{"compound": "neutral Mg atom interacting with a neutral V atom in vacuum", "system": "lowest state identified, spin-unrestricted SCF", "method": "scalar-relativistic r2SCAN", "remark": "spin-contaminated, so the true ground state's may differ", "net number of unpaired spins (1.5 Å apart)": 5, "net number of unpaired spins (1.6 Å apart)": 5, "net number of unpaired spins (1.8 Å apart)": 5, "net number of unpaired spins (2 Å apart)": 5}
{"compound": "neutral B atom interacting with a neutral Mo atom in vacuum", "system": "lowest state identified, spin-unrestricted SCF", "method": "scalar-relativistic r2SCAN", "net number of unpaired spins (1.6 Å apart)": 3}
{"compound": "neutral Li atom interacting with a neutral C atom in vacuum", "system": "lowest state identified, spin-unrestricted SCF", "method": "scalar-relativistic r2SCAN", "net number of unpaired spins (1.2 Å apart)": 3, "net number of unpaired spins (1.3 Å apart)": 3, "net number of unpaired spins (1.4 Å apart)": 3, "net number of unpaired spins (1.5 Å apart)": 3}
{"compound": "neutral B atom interacting with a neutral Cl atom in vacuum", "system": "lowest state identified, spin-unrestricted SCF", "method": "scalar-relativistic r2SCAN", "net number of unpaired spins (0.3 Å apart)": 2, "net number of unpaired spins (0.35 Å apart)": 2, "net number of unpaired spins (0.4 Å apart)": 2, "net number of unpaired spins (0.45 Å apart)": 2, "net number of unpaired spins (0.5 Å apart)": 2, "net number of unpaired spins (0.6 Å apart)": 2}
{"compound": "neutral V atom interacting with a neutral W atom in vacuum", "system": "lowest state identified, spin-unrestricted SCF", "method": "scalar-relativistic r2SCAN", "net number of unpaired spins (1.3 Å apart)": 1, "net number of unpaired spins (1.4 Å apart)": 1, "net number of unpaired spins (1.5 Å apart)": 1, "net number of unpaired spins (1.6 Å apart)": 1}
{"compound": "neutral O atom interacting with a neutral Tc atom in vacuum", "system": "lowest state identified, spin-unrestricted SCF", "method": "scalar-relativistic r2SCAN", "net number of unpaired spins (0.15 Å apart)": 3, "net number of unpaired spins (0.2 Å apart)": 1, "net number of unpaired spins (0.25 Å apart)": 1, "net number of unpaired spins (0.3 Å apart)": 1, "net number of unpaired spins (0.35 Å apart)": 1, "net number of unpaired spins (0.4 Å apart)": 1}
{"compound": "an isolated pair of neutral He and Cr atoms", "system": "lowest electronic state found, spin-unrestricted", "method": "scalar-relativistic ωB97M-V", "remark": "unlike r2SCAN's", "net number of unpaired spins (1.4 Å apart)": 4, "net number of unpaired spins (1.5 Å apart)": 4}
{"compound": "neutral Ti atom interacting with a neutral Kr atom in vacuum", "system": "lowest state identified, spin-unrestricted SCF", "method": "scalar-relativistic Hartree-Fock", "remark": "unlike r2SCAN's", "net number of unpaired spins (0.9 Å apart)": 4, "net number of unpaired spins (1 Å apart)": 6, "net number of unpaired spins (1.2 Å apart)": 6, "net number of unpaired spins (1.3 Å apart)": 2, "net number of unpaired spins (1.4 Å apart)": 2, "net number of unpaired spins (2 Å apart)": 2}
{"compound": "an isolated pair of neutral Na and Y atoms", "system": "lowest electronic state found, spin-unrestricted", "method": "scalar-relativistic PBE0", "remark": "unlike r2SCAN's", "net number of unpaired spins (1 Å apart)": 2, "net number of unpaired spins (1.1 Å apart)": 2, "net number of unpaired spins (1.2 Å apart)": 2, "net number of unpaired spins (1.3 Å apart)": 2, "net number of unpaired spins (3 Å apart)": 2}
{"compound": "neutral N atom interacting with a neutral Na atom in vacuum", "system": "lowest state identified, spin-unrestricted SCF", "method": "scalar-relativistic ωB97M-V", "remark": "unlike r2SCAN's", "net number of unpaired spins (1.4 Å apart)": 0.00}
{"compound": "neutral Y atom interacting with a neutral Ta atom in vacuum", "system": "lowest state identified, spin-unrestricted SCF", "method": "scalar-relativistic LDA", "remark": "unlike r2SCAN's", "net number of unpaired spins (1.4 Å apart)": 2, "net number of unpaired spins (1.5 Å apart)": 2, "net number of unpaired spins (1.6 Å apart)": 2, "net number of unpaired spins (1.8 Å apart)": 2}
{"compound": "neutral Li atom interacting with a neutral Nb atom in vacuum", "system": "lowest state identified, spin-unrestricted SCF", "method": "scalar-relativistic CCSD(T)", "remark": "less sure, as one determinant describes the pair poorly; unlike r2SCAN's", "net number of unpaired spins (2.2 Å apart)": 4}
{"compound": "neutral In atom interacting with a neutral La atom in vacuum", "system": "lowest state identified, spin-unrestricted SCF", "method": "scalar-relativistic ωB97M-V", "remark": "unlike r2SCAN's", "net number of unpaired spins (0.6 Å apart)": 4, "net number of unpaired spins (2.4 Å apart)": 0.00}
{"compound": "an isolated pair of neutral Zr atoms", "system": "lowest electronic state found, spin-unrestricted", "method": "scalar-relativistic ωB97M-V", "remark": "the basis may hold a barely bound electron too tightly; unlike r2SCAN's", "net number of unpaired spins (0.35 Å apart)": 2}
{"compound": "an isolated pair of neutral Fe and Y atoms", "system": "lowest electronic state found, spin-unrestricted", "method": "scalar-relativistic Hartree-Fock", "remark": "unlike r2SCAN's", "net number of unpaired spins (0.3 Å apart)": 3, "net number of unpaired spins (1.8 Å apart)": 3, "net number of unpaired spins (2 Å apart)": 3}
{"compound": "neutral Ni atom interacting with a neutral As atom in vacuum", "system": "lowest state identified, spin-unrestricted SCF", "method": "scalar-relativistic MP2", "remark": "unlike r2SCAN's", "net number of unpaired spins (1.3 Å apart)": 1}
{"compound": "an isolated pair of neutral Os and Au atoms", "system": "lowest electronic state found, spin-unrestricted", "method": "scalar-relativistic CCSD(T)", "remark": "less sure, as one determinant describes the pair poorly; unlike r2SCAN's", "net number of unpaired spins (2 Å apart)": 3}
{"compound": "an isolated pair of neutral Ge and Xe atoms", "system": "lowest electronic state found, spin-unrestricted", "method": "scalar-relativistic r2SCAN", "net number of unpaired spins (0.3 Å apart)": 2, "net number of unpaired spins (0.45 Å apart)": 4, "net number of unpaired spins (0.5 Å apart)": 4, "net number of unpaired spins (0.6 Å apart)": 4, "net number of unpaired spins (0.7 Å apart)": 2, "net number of unpaired spins (0.8 Å apart)": 2}
{"compound": "neutral Y atom interacting with a neutral Tc atom in vacuum", "system": "lowest state identified, spin-unrestricted SCF", "method": "scalar-relativistic MP2", "remark": "less sure, as one determinant describes the pair poorly; unlike r2SCAN's", "net number of unpaired spins (1.8 Å apart)": 0.00, "net number of unpaired spins (2 Å apart)": 0.00}
{"compound": "neutral O atom interacting with a neutral Si atom in vacuum", "system": "lowest state identified, spin-unrestricted SCF", "method": "scalar-relativistic r2SCAN", "net number of unpaired spins (0.1 Å apart)": 4, "net number of unpaired spins (0.125 Å apart)": 2, "net number of unpaired spins (0.15 Å apart)": 2, "net number of unpaired spins (0.2 Å apart)": 2, "net number of unpaired spins (0.25 Å apart)": 2, "net number of unpaired spins (0.3 Å apart)": 2}
{"compound": "an isolated pair of neutral Zn and Hg atoms", "system": "lowest electronic state found, spin-unrestricted", "method": "scalar-relativistic r2SCAN", "net number of unpaired spins (2.4 Å apart)": 0.00, "net number of unpaired spins (2.6 Å apart)": 0.00, "net number of unpaired spins (2.8 Å apart)": 0.00}
{"compound": "neutral Ca atom interacting with a neutral Nb atom in vacuum", "system": "lowest state identified, spin-unrestricted SCF", "method": "scalar-relativistic r2SCAN", "net number of unpaired spins (0.6 Å apart)": 1, "net number of unpaired spins (0.7 Å apart)": 1, "net number of unpaired spins (0.8 Å apart)": 1, "net number of unpaired spins (0.9 Å apart)": 1, "net number of unpaired spins (1 Å apart)": 3, "net number of unpaired spins (1.1 Å apart)": 3}
{"compound": "neutral Ag atom interacting with a neutral Pt atom in vacuum", "system": "lowest state identified, spin-unrestricted SCF", "method": "scalar-relativistic ωB97M-V", "remark": "unlike r2SCAN's", "net number of unpaired spins (0.45 Å apart)": 3, "net number of unpaired spins (1.1 Å apart)": 1, "net number of unpaired spins (1.2 Å apart)": 5}
{"compound": "an isolated pair of neutral B and Co atoms", "system": "lowest electronic state found, spin-unrestricted", "method": "scalar-relativistic r2SCAN", "remark": "spin-contaminated, so the true ground state's may differ", "net number of unpaired spins (0.7 Å apart)": 0.00}
{"compound": "neutral Ca atom interacting with a neutral Fe atom in vacuum", "system": "lowest state identified, spin-unrestricted SCF", "method": "scalar-relativistic r2SCAN", "net number of unpaired spins (0.5 Å apart)": 2, "net number of unpaired spins (0.6 Å apart)": 0.00, "net number of unpaired spins (0.7 Å apart)": 0.00, "net number of unpaired spins (0.8 Å apart)": 0.00, "net number of unpaired spins (0.9 Å apart)": 0.00, "net number of unpaired spins (1 Å apart)": 0.00}
{"compound": "Kr–Kr pair (neutral atoms, isolated)", "system": "lowest state identified, spin-unrestricted SCF", "method": "scalar-relativistic r2SCAN", "net number of unpaired spins (0.8 Å apart)": 2, "net number of unpaired spins (0.9 Å apart)": 2, "net number of unpaired spins (1 Å apart)": 2, "net number of unpaired spins (1.1 Å apart)": 2, "net number of unpaired spins (1.2 Å apart)": 2, "net number of unpaired spins (1.3 Å apart)": 0.00}
{"compound": "neutral Be atom interacting with a neutral Ti atom in vacuum", "system": "lowest state identified, spin-unrestricted SCF", "method": "scalar-relativistic r2SCAN", "remark": "spin-contaminated, so the true ground state's may differ", "net number of unpaired spins (1.8 Å apart)": 4, "net number of unpaired spins (2 Å apart)": 4}
{"compound": "an isolated pair of neutral Ne and Sb atoms", "system": "lowest electronic state found, spin-unrestricted", "method": "scalar-relativistic r2SCAN", "net number of unpaired spins (0.2 Å apart)": 1, "net number of unpaired spins (0.25 Å apart)": 1, "net number of unpaired spins (0.3 Å apart)": 1, "net number of unpaired spins (0.35 Å apart)": 1, "net number of unpaired spins (0.4 Å apart)": 1, "net number of unpaired spins (0.45 Å apart)": 1}
{"compound": "neutral Al atom interacting with a neutral Co atom in vacuum", "system": "lowest state identified, spin-unrestricted SCF", "method": "scalar-relativistic CCSD(T)", "remark": "unlike r2SCAN's", "net number of unpaired spins (1 Å apart)": 2, "net number of unpaired spins (1.4 Å apart)": 0.00}
{"compound": "neutral Be atom interacting with a neutral Hg atom in vacuum", "system": "lowest state identified, spin-unrestricted SCF", "method": "scalar-relativistic LDA", "remark": "unlike r2SCAN's", "net number of unpaired spins (1.2 Å apart)": 0.00, "net number of unpaired spins (1.3 Å apart)": 0.00, "net number of unpaired spins (1.4 Å apart)": 0.00, "net number of unpaired spins (1.5 Å apart)": 0.00}
{"compound": "an isolated pair of neutral He and Ru atoms", "system": "lowest electronic state found, spin-unrestricted", "method": "scalar-relativistic r2SCAN", "net number of unpaired spins (0.07 Å apart)": 0.00, "net number of unpaired spins (0.1 Å apart)": 0.00, "net number of unpaired spins (0.125 Å apart)": 2, "net number of unpaired spins (0.15 Å apart)": 2, "net number of unpaired spins (0.25 Å apart)": 2, "net number of unpaired spins (0.3 Å apart)": 2}
{"compound": "neutral Si atom interacting with a neutral Cl atom in vacuum", "system": "lowest state identified, spin-unrestricted SCF", "method": "scalar-relativistic r2SCAN", "net number of unpaired spins (0.9 Å apart)": 1, "net number of unpaired spins (1 Å apart)": 1, "net number of unpaired spins (1.1 Å apart)": 1, "net number of unpaired spins (1.2 Å apart)": 1, "net number of unpaired spins (1.3 Å apart)": 1, "net number of unpaired spins (1.4 Å apart)": 1}